Simulation summary

Q: What does r2SCAN+rVV10 give for Tl3UNp3S8 (space group R-3m, rhombohedral)?
A: The Tl 6s partial density of states at the Fermi level per eV per Tl atom is 0.001, the Tl 6p partial density of states at the Fermi level per eV per Tl atom is 0.014, the U 6d partial density of states at the Fermi level per eV per U atom is 0.054, the U 5f partial density of states at the Fermi level per eV per U atom is 1.86, the Np 6d partial density of states at the Fermi level per eV per Np atom is 0.11 and the Np 5f partial density of states at the Fermi level per eV per Np atom is 0.18.

Q: What does r2SCAN give for Mg2Pd3Sn (space group Cmmm)?
A: The Pd 4d partial density of states at the Fermi level per eV per Pd atom is 0.21, the Sn 5s partial density of states at the Fermi level per eV per Sn atom is 0.10 and the Sn 5p partial density of states at the Fermi level per eV per Sn atom is 0.49.

Task: estimate the r2SCAN result for VNiAs (space group Pnma).
Answer: V 3d partial density of states at the Fermi level per eV per V atom 0.76, Ni 3d partial density of states at the Fermi level per eV per Ni atom 0.32, As 4s partial density of states at the Fermi level per eV per As atom 0.011 and As 4p partial density of states at the Fermi level per eV per As atom 0.098

Task: estimate the r2SCAN result for Sc3Pd2Ga (space group P4/mmm, tetragonal).
Answer: Sc 3d partial density of states at the Fermi level per eV per Sc atom 0.73, Pd 4d partial density of states at the Fermi level per eV per Pd atom 0.25, Ga 4s partial density of states at the Fermi level per eV per Ga atom 0.031 and Ga 4p partial density of states at the Fermi level per eV per Ga atom 0.38

Q: What does r2SCAN give for La5Mg4In (space group P4/mmm, tetragonal)?
A: The La 5d partial density of states at the Fermi level per eV per La atom is 1.49, the La 4f partial density of states at the Fermi level per eV per La atom is 0.12, the In 5s partial density of states at the Fermi level per eV per In atom is 0.035 and the In 5p partial density of states at the Fermi level per eV per In atom is 0.68.

Task: estimate the r2SCAN result for V2Ir5Pd (space group Amm2).
Answer: V 3d partial density of states at the Fermi level per eV per V atom 0.54, Ir 5d partial density of states at the Fermi level per eV per Ir atom 0.45 and Pd 4d partial density of states at the Fermi level per eV per Pd atom 0.38

Task: estimate the r2SCAN+rVV10 result for Rb2Np2PuSe6 (space group C2/m, monoclinic).
Answer: Np 6d partial density of states at the Fermi level per eV per Np atom 0.054, Np 5f partial density of states at the Fermi level per eV per Np atom 0.51, Pu 6d partial density of states at the Fermi level per eV per Pu atom 0.039, Pu 5f partial density of states at the Fermi level per eV per Pu atom 1.08 and Se 4p partial density of states at the Fermi level per eV per Se atom 0.081

Q: What does r2SCAN give for Ba3Bi2ZnO9 (space group P-3m1, trigonal)?
A: The Ba 5d partial density of states at the Fermi level per eV per Ba atom is 0.003, the Bi 6s partial density of states at the Fermi level per eV per Bi atom is 0.005, the Bi 6p partial density of states at the Fermi level per eV per Bi atom is 0.003, the Zn 3d partial density of states at the Fermi level per eV per Zn atom is 0.12 and the O 2p partial density of states at the Fermi level per eV per O atom is 0.14.

Task: estimate the r2SCAN result for NaPtIn5 (space group P4/mmm, tetragonal).
Answer: Pt 5d partial density of states at the Fermi level per eV per Pt atom 0.23, In 5s partial density of states at the Fermi level per eV per In atom 0.10 and In 5p partial density of states at the Fermi level per eV per In atom 0.33

Task: estimate the r2SCAN result for Mg14NiSn (space group P-6m2, hexagonal).
Answer: Ni 3d partial density of states at the Fermi level per eV per Ni atom 0.45, Sn 5s partial density of states at the Fermi level per eV per Sn atom 0.049 and Sn 5p partial density of states at the Fermi level per eV per Sn atom 0.41

Task: estimate the r2SCAN result for CaPdCuAs2 (space group I-4m2, tetragonal).
Answer: Ca 3d partial density of states at the Fermi level per eV per Ca atom 0.14, Pd 4d partial density of states at the Fermi level per eV per Pd atom 0.24, Cu 3d partial density of states at the Fermi level per eV per Cu atom 0.094, As 4s partial density of states at the Fermi level per eV per As atom 0.031 and As 4p partial density of states at the Fermi level per eV per As atom 0.28

Task: estimate the r2SCAN result for Mg2MnPd8 (space group C2/m, monoclinic).
Answer: Mn 3d partial density of states at the Fermi level per eV per Mn atom 0.11 and Pd 4d partial density of states at the Fermi level per eV per Pd atom 0.48

Q: What does r2SCAN give for Mg14GaAl (space group P-6m2, hexagonal)?
A: The Ga 4s partial density of states at the Fermi level per eV per Ga atom is 0.067, the Ga 4p partial density of states at the Fermi level per eV per Ga atom is 0.49 and the Al 3p partial density of states at the Fermi level per eV per Al atom is 0.48.

Q: What does r2SCAN give for Ce2Ir3Ge5 (space group Ibam, orthorhombic)?
A: The Ce 5d partial density of states at the Fermi level per eV per Ce atom is 0.43, the Ce 4f partial density of states at the Fermi level per eV per Ce atom is 1.30, the Ir 5d partial density of states at the Fermi level per eV per Ir atom is 0.33, the Ge 4s partial density of states at the Fermi level per eV per Ge atom is 0.021 and the Ge 4p partial density of states at the Fermi level per eV per Ge atom is 0.22.

Q: What does r2SCAN give for ScTaNi2Pt4 (space group Pmm2, orthorhombic)?
A: The Sc 3d partial density of states at the Fermi level per eV per Sc atom is 0.37, the Ta 5d partial density of states at the Fermi level per eV per Ta atom is 0.51, the Ni 3d partial density of states at the Fermi level per eV per Ni atom is 0.84 and the Pt 5d partial density of states at the Fermi level per eV per Pt atom is 0.25.

Task: estimate the r2SCAN result for AgAu6Zn2 (space group C2/m, monoclinic).
Answer: Ag 4d partial density of states at the Fermi level per eV per Ag atom 0.049, Au 5d partial density of states at the Fermi level per eV per Au atom 0.071 and Zn 3d partial density of states at the Fermi level per eV per Zn atom 0.005

Task: estimate the r2SCAN result for La4NiGe3 (space group Pmm2, orthorhombic).
Answer: La 5d partial density of states at the Fermi level per eV per La atom 0.84, La 4f partial density of states at the Fermi level per eV per La atom 0.093, Ni 3d partial density of states at the Fermi level per eV per Ni atom 0.53, Ge 4s partial density of states at the Fermi level per eV per Ge atom 0.025 and Ge 4p partial density of states at the Fermi level per eV per Ge atom 0.35

Task: estimate the r2SCAN result for Ag2Au3In (space group Cmmm, orthorhombic).
Answer: Ag 4d partial density of states at the Fermi level per eV per Ag atom 0.050, Au 5d partial density of states at the Fermi level per eV per Au atom 0.088, In 5s partial density of states at the Fermi level per eV per In atom 0.16 and In 5p partial density of states at the Fermi level per eV per In atom 0.41

Q: What does r2SCAN give for KMnUS3 (space group Cmcm, orthorhombic)?
A: The Mn 3d partial density of states at the Fermi level per eV per Mn atom is 0.22, the U 6d partial density of states at the Fermi level per eV per U atom is 0.26, the U 5f partial density of states at the Fermi level per eV per U atom is 0.54 and the S 3p partial density of states at the Fermi level per eV per S atom is 0.031.

Q: What does r2SCAN give for La2RhSi3 (space group P6/mmm, hexagonal)?
A: The La 5d partial density of states at the Fermi level per eV per La atom is 0.46, the La 4f partial density of states at the Fermi level per eV per La atom is 0.054, the Rh 4d partial density of states at the Fermi level per eV per Rh atom is 0.31 and the Si 3p partial density of states at the Fermi level per eV per Si atom is 0.18.

Task: estimate the r2SCAN+rVV10 result for HfVSe4 (space group C2/m, monoclinic).
Answer: Hf 5d partial density of states at the Fermi level per eV per Hf atom 0.072, V 3d partial density of states at the Fermi level per eV per V atom 0.63 and Se 4p partial density of states at the Fermi level per eV per Se atom 0.19

Q: What does r2SCAN give for Y2Ir4Ga3Sn (space group P-4m2, tetragonal)?
A: The Y 4d partial density of states at the Fermi level per eV per Y atom is 0.50, the Ir 5d partial density of states at the Fermi level per eV per Ir atom is 0.36, the Ga 4s partial density of states at the Fermi level per eV per Ga atom is 0.048, the Ga 4p partial density of states at the Fermi level per eV per Ga atom is 0.28, the Sn 5s partial density of states at the Fermi level per eV per Sn atom is 0.038 and the Sn 5p partial density of states at the Fermi level per eV per Sn atom is 0.42.

Q: What does r2SCAN give for Y2Ni3PdGe4 (space group P-4m2, tetragonal)?
A: The Y 4d partial density of states at the Fermi level per eV per Y atom is 0.61, the Ni 3d partial density of states at the Fermi level per eV per Ni atom is 0.60, the Pd 4d partial density of states at the Fermi level per eV per Pd atom is 0.40, the Ge 4s partial density of states at the Fermi level per eV per Ge atom is 0.039 and the Ge 4p partial density of states at the Fermi level per eV per Ge atom is 0.34.

Q: What does r2SCAN give for YNi5Ga7 (space group Imm2, orthorhombic)?
A: The Y 4d partial density of states at the Fermi level per eV per Y atom is 0.45, the Ni 3d partial density of states at the Fermi level per eV per Ni atom is 0.50, the Ga 4s partial density of states at the Fermi level per eV per Ga atom is 0.025 and the Ga 4p partial density of states at the Fermi level per eV per Ga atom is 0.18.